Simulation summary

With HSE06 (partly with r²SCAN force constants) + T-matrix and Boltzmann transport, we obtain for a vacant In lattice site in zinc blende indium(III) arsenide (charge -3, no free-carrier scattering, 1e20 defects/cm³, 300 K, relaxation-time approximation) (remark: the same calculation in r2SCAN missed its lab check on dopants that give free carriers; the defect's scattering is probably a little low; from a small supercell, whose images affect the defect strongly; a lower structure may have been missed; this charge state may not be the stable one) a frequency up to which the spectral thermal conductivity integrates to 50% of κ_lat of 0.73 THz and a phonon MFP Λ at κ_cum/κ_L = 50% of 410 nm.
Calculations on Sb_As in cubic boron arsenide (neutral, 1e20 defects/cm³, 300 K, relaxation-time approximation) with r²SCAN + T-matrix and Boltzmann transport (remark: this method missed its lab check) yield a frequency up to which the spectral thermal conductivity integrates to 50% of κ_lat of 4.6 THz and a phonon MFP Λ at κ_cum/κ_L = 50% of 210 nm.
Calculations on Fe_i in wurtzite aluminum nitride [P63mc] (neutral, 2 unpaired electrons, 1e20 defects/cm³, 300 K, relaxation-time approximation) with PBEsol (partly with r²SCAN force constants) + T-matrix and Boltzmann transport (remark: the same calculation in r2SCAN missed its lab check; leaves out scattering by the defect's spin or reorientation) yield a frequency up to which the spectral thermal conductivity integrates to 50% of κ_lat of 3.8 THz and a phonon MFP Λ at κ_cum/κ_L = 50% of 120 nm.
With HSE06 (partly with r²SCAN force constants) + T-matrix and Boltzmann transport, we obtain for Be_B in c-boron nitride (charge -1, no free-carrier scattering, 1e20 defects/cm³, 300 K, relaxation-time approximation) (remark: the same calculation in r2SCAN missed its lab check on dopants that give free carriers; the defect's scattering is probably a little low) a frequency up to which the spectral thermal conductivity integrates to 50% of κ_lat of 9.8 THz and a phonon MFP Λ at κ_cum/κ_L = 50% of 340 nm.
Calculations on Rh on Si's site in diamond cubic Si [Fd-3m] (charge +1, no free-carrier scattering, 1e20 defects/cm³, 300 K, relaxation-time approximation) with PBEsol (partly with r²SCAN force constants) + T-matrix and Boltzmann transport (remark: the same calculation in r2SCAN missed its lab check on dopants that give free carriers; from a small supercell, whose images affect the defect strongly) yield a frequency up to which the spectral thermal conductivity integrates to 50% of κ_lat of 1.4 THz and a phonon MFP Λ at κ_cum/κ_L = 50% of 960 nm.
With HSE06 (partly with r²SCAN force constants) + T-matrix and Boltzmann transport, we obtain for H_O in MgO (magnesia) [Fm-3m] (charge +1, no free-carrier scattering, 1e20 defects/cm³, 300 K, relaxation-time approximation) (remark: the same calculation in r2SCAN missed its lab check on dopants that give free carriers; the defect's scattering is probably a little low) a frequency up to which the spectral thermal conductivity integrates to 50% of κ_lat of 6.1 THz and a phonon MFP Λ at κ_cum/κ_L = 50% of 40 nm.
Calculations on S_Ge in zinc blende GeSi [F-43m] (ordered model, charge +1, 1 unpaired electron, no free-carrier scattering, 1e20 defects/cm³, 300 K, relaxation-time approximation) with r²SCAN + T-matrix and Boltzmann transport (remark: this method missed its lab check on dopants that give free carriers; leaves out scattering by the defect's spin or reorientation; rough, as its electronic state depends on the k-points; the real, disordered material conducts heat much less well; its structure depends on the supercell's size) yield a frequency up to which the spectral thermal conductivity integrates to 50% of κ_lat of 1.5 THz and a phonon MFP Λ at κ_cum/κ_L = 50% of 550 nm.
Calculations on Cr on Ge's site in diamond-cubic Ge [Fd-3m] (charge -1, 3 unpaired electrons, no free-carrier scattering, 1e20 defects/cm³, 300 K, relaxation-time approximation) with PBEsol (partly with r²SCAN force constants) + T-matrix and Boltzmann transport (remark: the same calculation in r2SCAN missed its lab check on dopants that give free carriers; leaves out scattering by the defect's spin or reorientation; from a small supercell, whose images affect the defect strongly; the host's gap nearly or wholly closes in this functional) yield a frequency up to which the spectral thermal conductivity integrates to 50% of κ_lat of 2.1 THz and a phonon MFP Λ at κ_cum/κ_L = 50% of 81 nm.
With PBEsol (partly with r²SCAN force constants) + T-matrix and Boltzmann transport, we obtain for Si_C in C (carbon) [Fd-3m] (neutral, 1e20 defects/cm³, 300 K, relaxation-time approximation) (remark: the same calculation in r2SCAN missed its lab check) a frequency up to which the spectral thermal conductivity integrates to 50% of κ_lat of 6.8 THz and a phonon MFP Λ at κ_cum/κ_L = 50% of 1300 nm.
Calculations on Au on Si's site in 4H-SiC [P63mc] (4H polytype, hexagonal (h) Si site, neutral, 3 unpaired electrons, 1e20 defects/cm³, 300 K, relaxation-time approximation) with r²SCAN + T-matrix and Boltzmann transport (remark: this method missed its lab check; leaves out scattering by the defect's spin or reorientation) yield a frequency up to which the spectral thermal conductivity integrates to 50% of κ_lat of 6.1 THz and a phonon MFP Λ at κ_cum/κ_L = 50% of 110 nm.
Calculations on interstitial H in β-Si3N4 [P63/m] (charge -1, no free-carrier scattering, 1e20 defects/cm³, 300 K, relaxation-time approximation) with r²SCAN + T-matrix and Boltzmann transport (remark: this method missed its lab check on dopants that give free carriers; the defect's scattering is probably a little low; this method makes the pure crystal's conductivity far too high) yield a frequency up to which the spectral thermal conductivity integrates to 50% of κ_lat of 4.1 THz and a phonon MFP Λ at κ_cum/κ_L = 50% of 340 nm.
With PBEsol (partly with r²SCAN force constants) + T-matrix and Boltzmann transport, we obtain for Cd_Al in α-aluminium oxide (charge -1, no free-carrier scattering, 1e20 defects/cm³, 300 K, relaxation-time approximation) (remark: the same calculation in r2SCAN missed its lab check on dopants that give free carriers; the defect's scattering is probably a little low; may not be converged in the phonon mesh) a frequency up to which the spectral thermal conductivity integrates to 50% of κ_lat of 5.1 THz and a phonon MFP Λ at κ_cum/κ_L = 50% of 31 nm.
Calculations on Li_i in wurtzite gallium(III) nitride (charge +1, no free-carrier scattering, 1e20 defects/cm³, 300 K, relaxation-time approximation) with PBEsol (partly with r²SCAN force constants) + T-matrix and Boltzmann transport (remark: the same calculation in r2SCAN missed its lab check on dopants that give free carriers; the defect's scattering is probably a little low) yield a frequency up to which the spectral thermal conductivity integrates to 50% of κ_lat of 2.3 THz and a phonon MFP Λ at κ_cum/κ_L = 50% of 800 nm.
Calculations on Fe_i in rutile stannic oxide [P42/mnm] (charge +3, 5 unpaired electrons, no free-carrier scattering, 1e20 defects/cm³, 300 K, relaxation-time approximation) with HSE06 (partly with r²SCAN force constants) + T-matrix and Boltzmann transport (remark: the same calculation in r2SCAN missed its lab check on dopants that give free carriers; the defect's scattering is probably a little low; leaves out scattering by the defect's spin or reorientation) yield a frequency up to which the spectral thermal conductivity integrates to 50% of κ_lat of 2.2 THz and a phonon MFP Λ at κ_cum/κ_L = 50% of 88 nm.
Calculations on P on O's site in bixbyite In2O3 [Ia-3] (charge +5, P relaxed off the site, like an interstitial beside a vacancy, no free-carrier scattering, 1e20 defects/cm³, 300 K, relaxation-time approximation) with r²SCAN + T-matrix and Boltzmann transport (remark: this method missed its lab check on dopants that give free carriers; the defect's scattering is probably a little low; may not be converged in the phonon mesh; rough, as an atom is too loosely held to be harmonic) yield a frequency up to which the spectral thermal conductivity integrates to 50% of κ_lat of 1.7 THz and a phonon MFP Λ at κ_cum/κ_L = 50% of 34 nm.
Calculations on a vacant Zn lattice site in wurtzite zinc(II) oxide (charge -2, no free-carrier scattering, 1e20 defects/cm³, 300 K, relaxation-time approximation) with PBEsol (partly with r²SCAN force constants) + T-matrix and Boltzmann transport (remark: the same calculation in r2SCAN missed its lab check on dopants that give free carriers; the defect's scattering is probably a little low; a lower structure may have been missed; this charge state may not be the stable one; rough, as an atom is too loosely held to be harmonic) yield a frequency up to which the spectral thermal conductivity integrates to 50% of κ_lat of 1.9 THz and a phonon MFP Λ at κ_cum/κ_L = 50% of 46 nm.
Calculations on Ta_Ga in α-gallia (charge +2, no free-carrier scattering, 1e20 defects/cm³, 300 K, relaxation-time approximation) with HSE06 (partly with r²SCAN force constants) + T-matrix and Boltzmann transport (remark: the same calculation in r2SCAN missed its lab check on dopants that give free carriers; the defect's scattering is probably a little low) yield a frequency up to which the spectral thermal conductivity integrates to 50% of κ_lat of 2.3 THz and a phonon MFP Λ at κ_cum/κ_L = 50% of 53 nm.
Calculations on C_P in zinc blende aluminium phosphide [F-43m] (charge -1, no free-carrier scattering, 1e20 defects/cm³, 300 K, relaxation-time approximation) with HSE06 (partly with r²SCAN force constants) + T-matrix and Boltzmann transport (remark: the same calculation in r2SCAN missed its lab check on dopants that give free carriers; the defect's scattering is probably a little low) yield a frequency up to which the spectral thermal conductivity integrates to 50% of κ_lat of 2.4 THz and a phonon MFP Λ at κ_cum/κ_L = 50% of 400 nm.
With r²SCAN + T-matrix and Boltzmann transport, we obtain for Al_i in zinc blende indium(III) phosphide (charge +3, no free-carrier scattering, 1e20 defects/cm³, 300 K, relaxation-time approximation) (remark: this method missed its lab check on dopants that give free carriers; the defect's scattering is probably a little low) a frequency up to which the spectral thermal conductivity integrates to 50% of κ_lat of 0.98 THz and a phonon MFP Λ at κ_cum/κ_L = 50% of 810 nm.
With r²SCAN + T-matrix and Boltzmann transport, we obtain for Si_Ga in cubic gallium(III) arsenide (charge +1, no free-carrier scattering, 1e20 defects/cm³, 300 K, relaxation-time approximation) (remark: this method missed its lab check on dopants that give free carriers; the defect's scattering is probably a little low) a frequency up to which the spectral thermal conductivity integrates to 50% of κ_lat of 1.6 THz and a phonon MFP Λ at κ_cum/κ_L = 50% of 240 nm.
With r²SCAN + T-matrix and Boltzmann transport, we obtain for Si_Ga in zinc blende gallium(III) phosphide [F-43m] (charge +1, no free-carrier scattering, 1e20 defects/cm³, 300 K, relaxation-time approximation) (remark: this method missed its lab check on dopants that give free carriers; the defect's scattering is probably a little low) a frequency up to which the spectral thermal conductivity integrates to 50% of κ_lat of 1.9 THz and a phonon MFP Λ at κ_cum/κ_L = 50% of 720 nm.
Calculations on Cu_Al in zinc blende aluminum arsenide (charge -2, no free-carrier scattering, 1e20 defects/cm³, 300 K, relaxation-time approximation) with PBEsol (partly with r²SCAN force constants) + T-matrix and Boltzmann transport (remark: the same calculation in r2SCAN missed its lab check on dopants that give free carriers; the defect's scattering is probably a little low) yield a frequency up to which the spectral thermal conductivity integrates to 50% of κ_lat of 1.5 THz and a phonon MFP Λ at κ_cum/κ_L = 50% of 380 nm.
Calculations on As on Sb's site in AlSb [F-43m] (neutral, 1e20 defects/cm³, 300 K, relaxation-time approximation) with r²SCAN + T-matrix and Boltzmann transport (remark: this method missed its lab check) yield a frequency up to which the spectral thermal conductivity integrates to 50% of κ_lat of 1.4 THz and a phonon MFP Λ at κ_cum/κ_L = 50% of 380 nm.
Calculations on Si_i in cubic boron phosphide (charge +2, no free-carrier scattering, 1e20 defects/cm³, 300 K, relaxation-time approximation) with PBEsol (partly with r²SCAN force constants) + T-matrix and Boltzmann transport (remark: the same calculation in r2SCAN missed its lab check on dopants that give free carriers; from a small supercell, whose images affect the defect strongly; the force constants are rough) yield a frequency up to which the spectral thermal conductivity integrates to 50% of κ_lat of 3.1 THz and a phonon MFP Λ at κ_cum/κ_L = 50% of 1200 nm.
Calculations on Sc_Zn in ZnInGaO4 (indium gallium zinc oxide) [R3m] (ordered model, charge +1, no free-carrier scattering, 1e20 defects/cm³, 300 K, relaxation-time approximation) with r²SCAN + T-matrix and Boltzmann transport (remark: this method missed its lab check on dopants that give free carriers; the defect's scattering is probably a little low; the real, disordered material conducts heat much less well) yield a frequency up to which the spectral thermal conductivity integrates to 50% of κ_lat of 1.7 THz and a phonon MFP Λ at κ_cum/κ_L = 50% of 190 nm.